Calculated properties

| Crystal | Symmetry | System | Theory | Remark | Result | experiment |
|---|---|---|---|---|---|---|
| YRa2SbO6 | Fm-3m, no. 225 | - | DFT-r2SCAN | - | softest optical mode frequency at q = 0 (negative if unstable) 89.55 cm⁻¹; average electronic part of the relative permittivity 4.031; long-wavelength index of refraction (isotropic average) 2.008; refractive index difference n_e − n_o 0.000 | - |
| InZnMg2 | Cmmm, no. 65 | - | DFT (LDA) | - | softest optical mode frequency at q = 0 (negative if unstable) 51.28 cm⁻¹ | - |
| Ti3Zn2In | P4/mmm | - | DFT-PBEsol | - | softest optical mode frequency at q = 0 (negative if unstable) 87.21 cm⁻¹ | - |
| wolframite-type WMgO4 | P2/c, no. 13 | biaxial ε_∥ = +2%, (001) plane | DFT-r2SCAN | - | softest optical mode frequency at q = 0 (negative if unstable) 90.33 cm⁻¹ | - |
| SnZn4Se5 | I4/mmm, no. 139 | - | MACE-MPA-0 (machine-learned potential) | - | softest optical mode frequency at q = 0 (negative if unstable) -54.95 cm⁻¹ | - |
| CuAu-ordered CuInS2 | P-4m2 | -0.5% biaxial strain in the (001) plane | DFT-r2SCAN | - | softest optical mode frequency at q = 0 (negative if unstable) 66.25 cm⁻¹ | - |
| Sb4Se4TeS | P2/m, no. 10 | -1.5% biaxial strain parallel to (001), zero out-of-plane strain | MACE-MPA-0+D3(BJ) (machine-learned potential) | - | softest optical mode frequency at q = 0 (negative if unstable) 48.06 cm⁻¹ | - |
| MgSiO3 | C2/m, no. 12 | - | PET-OMAD-S+D3(BJ) (machine-learned potential) | - | softest optical mode frequency at q = 0 (negative if unstable) 160.6 cm⁻¹; orientation-averaged phonon thermal conductivity at room temperature 30.10 W/mK; orientation-averaged phonon thermal conductivity at room temperature for isotopically pure material 30.83 W/mK | MgSiO3 (enstatite, Pbca): thermal conductivity = 4.5 W/(m K) (298 K, average of literature measurements, mostly 20-35 C) |
| Ti5Rh4Ru | P4/mmm, no. 123 | - | SevenNet-0 (machine-learned potential) | doubtful: it relaxed to a cell whose proportions differ from the given one's by over 8% | softest optical mode frequency at q = 0 (negative if unstable) 31.43 cm⁻¹ | - |
| Al4RuSc5 | P4/mmm, no. 123 | - | PET-MAD-S 1.6 (machine-learned potential) | - | softest optical mode frequency at q = 0 (negative if unstable) 87.04 cm⁻¹ | - |
| CaB2SnO6 | R-3c | - | MACE-MPA-0 (machine-learned potential) | - | softest optical mode frequency at q = 0 (negative if unstable) 57.90 cm⁻¹ | - |
| SrBaS2O8 | R-3, no. 148 | at a pressure of 5 GPa | DFT-HSE06 | - | softest optical mode frequency at q = 0 (negative if unstable) 74.53 cm⁻¹ | - |